## Sr3Au2 (R-3)
r2SCAN results
modulus of elasticity in shear: 11.3 GPa
Young's modulus of elasticity: 30.1 GPa
Poisson ratio: 0.33
density ρ: 6.56 g/cm^3
B: 29.4 GPa
A$_U$: 0.17